Q: What does HSE06 on r2SCAN geometries give for an In atom (bonded to 5 O and 1 H; to 5 O without the defect; 1.94 Å from the defect) at an O vacancy holding one H (charge +1; as H on metal; the missing O was bonded to 2 In and 1 Zn; nearest metals In at 2.0 Å, In at 2.1 Å, Zn at 2.2 Å, Zn at 3.1 Å and Ga at 3.2 Å) in low-density a-InGaZnO₄ (ρ = 5.24 g/cm³) (remark: such values missed their lab check, which had only other elements; a learned potential made the glass)?
A: The quadrupole coupling constant C_Q of ¹¹⁵In is -160 MHz.